First-principles data

Formula & Space group & Method & Formation energy per atom [eV/atom] \\
\hline
gadolinium nickel boride (GdNi$_4$B) & P6/mmm, hexagonal & r2SCAN & -0.44 \\